Simulation summary

CsKAuP (Ama2, orthorhombic) / PBEsol / Hill-averaged shear modulus G_H 6.56 GPa / polycrystalline Young's modulus (Hill) 17.82 GPa / Poisson's ratio ν_H in the Hill approximation 0.359 / polycrystalline longitudinal sound velocity 2.350 km/s / transverse elastic wave velocity in the polycrystal 1.102 km/s
Ge3SeTe2 (Immm, orthorhombic) / PBEsol / Hill-averaged shear modulus G_H 44.92 GPa / polycrystalline Young's modulus (Hill) 107.4 GPa / Poisson's ratio ν_H in the Hill approximation 0.195 / polycrystalline longitudinal sound velocity 4.343 km/s / transverse elastic wave velocity in the polycrystal 2.673 km/s / Debye temperature from elastic constants 303.1 K